Computed values

compound, symmetry, functional, Voigt–Reuss–Hill shear modulus [GPa], Hill-averaged Young's modulus [GPa], C11 [GPa], C12 [GPa], C13 [GPa], C33 [GPa]
CrRu4V5, P4/mmm, MACE-MPA-0 (machine-learned potential), 81.51, 219.4, 346.0, 169.4, 203.5, 290.4